{"formula": "Ba2TiOF6", "sg": "Cc", "case": "interstitial H", "xc": "r2SCAN with HSE06 band edges", "remark": "further charges may be stable", "unpaired electrons (charge +1)": 0.00, "unpaired electrons (charge 0)": 1}
{"formula": "ordered In₀.₅Ga₁.₅O₃", "sg": "P1̄", "case": "v_Ga defect, site 2i at 0.11 0.17 0.71", "xc": "r2SCAN with HSE06 band edges", "unpaired electrons (charge -2)": 1, "unpaired electrons (charge -3)": 0.00}
{"formula": "Cu10Te4S13", "sg": "Cm", "case": "Te on Cu's site, site 2a at 0 0 0", "xc": "r2SCAN with HSE06 band edges", "unpaired electrons (charge +1)": 0.00, "unpaired electrons (charge 0)": 1, "unpaired electrons (charge -1)": 0.00}
{"formula": "chalcopyrite CuGaS₂", "case": "S_Ga defect", "xc": "r2SCAN with HSE06 band edges", "unpaired electrons (charge +1)": 0.00, "unpaired electrons (charge 0)": 1, "unpaired electrons (charge -1)": 0.00, "unpaired electrons (charge -2)": 1, "unpaired electrons (charge -3)": 0.00}
{"formula": "MgGa₂O₄", "sg": "P4₁22", "case": "Mgᵢ defect", "xc": "r2SCAN with HSE06 band edges", "remark": "further charges may be stable", "unpaired electrons (charge +2)": 0.00, "unpaired electrons (charge +1)": 1}
{"formula": "CaSiN₂", "sg": "Pbca", "case": "La_Ca defect, site 8c at 0.15 0.23 0.19", "xc": "r2SCAN with HSE06 band edges", "remark": "further charges may be stable", "unpaired electrons (charge +1)": 0.00, "unpaired electrons (charge 0)": 1}
{"formula": "kyawthuite (BiSbO₄)", "case": "v_Sb defect", "xc": "r2SCAN with HSE06 band edges", "unpaired electrons (charge -5)": 0.00}
{"formula": "KBi2CuS4", "sg": "Cmc21", "case": "N on S's site, site 4a at 0 0.27 0.64", "xc": "r2SCAN with HSE06 band edges", "remark": "further charges may be stable", "unpaired electrons (charge 0)": 1, "unpaired electrons (charge -1)": 0.00}
{"formula": "K₃(CO₃)F", "sg": "R3̄c", "case": "F_O defect", "xc": "r2SCAN with HSE06 band edges", "unpaired electrons (charge +1)": 0.00, "unpaired electrons (charge 0)": 1, "unpaired electrons (charge -1)": 0.00}
{"formula": "RbYO₂", "sg": "R3̄m", "case": "Rb_Y defect", "xc": "r2SCAN with HSE06 band edges", "remark": "further charges may be stable", "unpaired electrons (charge -1)": 1, "unpaired electrons (charge -2)": 0.00}
{"formula": "Sr₆SnO₈", "sg": "Fm3̄m", "case": "Snᵢ defect", "xc": "r2SCAN with HSE06 band edges", "remark": "further charges may be stable", "unpaired electrons (charge +4)": 0.00, "unpaired electrons (charge +3)": 1, "unpaired electrons (charge +2)": 0.00, "unpaired electrons (charge 0)": 0.00}
{"formula": "MgCdTe2", "sg": "P3m1", "case": "Ni on Mg's site", "xc": "r2SCAN+rVV10 with HSE06 band edges", "unpaired electrons (charge +1)": 3, "unpaired electrons (charge 0)": 2, "unpaired electrons (charge -1)": 1}
{"formula": "BaZn2Si2O7", "sg": "Cmcm", "case": "La on Ba's site", "xc": "r2SCAN with HSE06 band edges", "remark": "further charges may be stable", "unpaired electrons (charge +1)": 0.00, "unpaired electrons (charge 0)": 1}
{"formula": "Li₂SrGeS₄", "sg": "I4̄2m", "case": "v_Sr defect", "xc": "r2SCAN with HSE06 band edges", "remark": "further charges may be stable", "unpaired electrons (charge +2)": 0.00, "unpaired electrons (charge -1)": 1, "unpaired electrons (charge -2)": 0.00}
{"formula": "Zn₃Te₂Se", "sg": "Cc", "case": "Seᵢ defect", "xc": "r2SCAN+rVV10 with HSE06 band edges", "unpaired electrons (charge +2)": 0.00, "unpaired electrons (charge +1)": 1, "unpaired electrons (charge 0)": 0.00, "unpaired electrons (charge -1)": 1, "unpaired electrons (charge -2)": 0.00}
{"formula": "Ba₂Bi₂O₇", "sg": "Imma", "case": "Oᵢ defect", "xc": "r2SCAN with HSE06 band edges", "unpaired electrons (charge +2)": 0.00, "unpaired electrons (charge +1)": 1, "unpaired electrons (charge 0)": 0.00}